Simulation summary

Pt1 S1 Se1, atomically thin sheet by HSE03 (remark: doubtful: it includes the strain energy of another functional's geometry) -> alloy formation energy referenced to the corresponding PtS₂ and PtSe₂ sheets 4.746 meV per atom
Pt2 S1 Se3, atomically thin sheet by PBE (remark: doubtful: it includes the strain energy of another functional's geometry) -> alloy formation energy referenced to the corresponding PtS₂ and PtSe₂ sheets 6.822 meV per atom
Pt2SeS3, sheet by PBEsol (remark: doubtful: the cell and its end members may not have kept one structure) -> alloy formation energy referenced to the corresponding PtS₂ and PtSe₂ sheets 6.344 meV per atom